1. thermally driven ALD of iridium on the (211) face of Ir from successive pulses of Ir(C5H7O2)(CO)2, O2 and H2, doses: 10 Pa for 2 s then 100 Pa for 10 s then 100 Pa for 10 s, with 5 s purges, acac: acetylacetonate: a mean-field microkinetic model on optB88-vdW//rev-vdW-DF2 (worse than guessing on published processes) (remark: this model missed its lab check; every site acts as a step edge in the model; the precursor already loosens a ligand as it lands; the model has no sink for the precursor's carbon, so any that stays limits growth; unlimited, CVD-like growth from an endless supply of gas, with solid C favoured) net Ir growth per cycle at 300 °C 6.9 atoms/nm²